Calculated properties

When the recoil ejection of SiF from the surface of (2×1)-reconstructed Si(100) surface with one H per dimer atom, of which 1.7 per nm² are then replaced with F (kick along the outward normal to the group SiF as a whole, which has 3 Si-Si bonds to the surface and whose Si lies 1.51 Å below the highest atom, 1.18 nm² cell at 0 K) is calculated with DFT-r2SCAN, the mean length of its Si-Si bonds to the surface (before the kick) is 2.37 Å, the Si-F bond length within the group (before the kick) is 1.62 Å and the group Bader charge q_Bader before recoil is -0.09 e.